DFT results

Ga3As2Sb (space group No. 157) by PET-OMat-S (machine-learned potential) => formation enthalpy -0.24 eV per atom
Li2LaAlO4 (space group No. 121), under biaxial strain of +1.6% in the (110) plane by MACE-MPA-0 (machine-learned potential) => energy difference ΔE with respect to the unstrained lattice 2.605 meV/atom, mean in-plane stress (negative in compression) 2.178 GPa
Y5ScN6 (space group C2/m) by DFT-r2SCAN (remark: doubtful) => effective mass of electrons 0.21 m₀
BaCu2Te2 (space group No. 139) by DFT-r2SCAN (remark: doubtful) => effective mass of electrons 0.45 m₀
strontium hafnate (space group No. 148), under biaxial strain of +1% in the (0001) plane by DFT-PBEsol => static dielectric constant ε0 13.6; vs measured: unstrained SrHfO3 (Pnma): static permittivity = 19 (approximate value)
Zr3Cu2NiGa3 (space group No. 189) by PET-OMat-S (machine-learned potential) => bulk elastic modulus 122 GPa
B20 RuGe (space group No. 198), under uniaxial strain of -3% in the [001] direction by SOGGA => energy difference ΔE with respect to the unstrained lattice 7.857 meV/atom, applied uniaxial stress (σ > 0 for tension) -6.028 GPa
Be2Nb (space group P6/mmm) by DFT-r2SCAN => volume 11.6 A^3/atom
La2ZrN3 (space group No. 164) by BLYP => formation enthalpy -1.45 eV per atom
Sc2GaN3 (space group No. 47), lattice fixed to that of Sc2InN3 by DFT (LDA) => calculated E_gap 0.52 eV
AsSI (space group C2/m) by r2SCAN+D3(BJ) => mass per unit volume 4.665 g/cm3, average nearest-neighbour interatomic distance 2.488 angstrom, a-axis length 13.05 angstrom, unit-cell parameter b 3.853 angstrom, unit-cell parameter c 8.683 angstrom, conventional-cell β 130.3 °
NaYF4 (space group P4/mmm) by DFT (LDA) => volume 12.2 A^3/atom
GaSc2In3N6 (space group No. 156) by DFT-r2SCAN => formation enthalpy -0.69 eV per atom
Ti4WPd3 (space group No. 123) by HISS => calculated E_gap 0.00 eV
TaAg2Al3 (space group No. 99) by EAM (force field) (remark: doubtful: it relaxed to a cell whose proportions differ from the given one's by over 8%) => c11 194.4 GPa, c12 49.11 GPa, c13 70.46 GPa, c33 82.30 GPa, c44 29.37 GPa
Ba2SrAs2 (space group No. 164), under biaxial strain of +1.5% in the (0001) plane by DFT-PBEsol => lowest optical-branch frequency at the BZ center (negative for an imaginary mode) 70.24 cm-1